Calculated properties

ZnO, C incorporated on the O sublattice (C_O), charge -1, spin 1/2, about C1 symmetry, nucleus: Zn with 1 C at 1.97 Å and 3 O at 2.00 to 2.04 Å, 1.97 Å from the atom with the most spin | HSE06 hybrid DFT (remark: the isotropic part lacks core polarization) | principal ⁶⁷Zn hyperfine value (smallest in size): 45.5 MHz | principal ⁶⁷Zn hyperfine value (middle in size): 48.8 MHz | principal ⁶⁷Zn hyperfine value (largest in size): 66.1 MHz
InGaZnO4 in P2/m, vacancy of In, Ga and Zn ordered in rows, charge 0, spin 1/2, on the In site with 6 O at a mean 2.19 Å, about C1 symmetry, nucleus: Zn with 5 O at 1.92 to 2.22 Å, 2.99 Å from the atom with the most spin | HSE06 hybrid DFT (remark: the state is in doubt; the isotropic part lacks core polarization) | principal ⁶⁷Zn hyperfine value (smallest in size): -3.86 MHz | principal ⁶⁷Zn hyperfine value (middle in size): -4.89 MHz | principal ⁶⁷Zn hyperfine value (largest in size): -5.74 MHz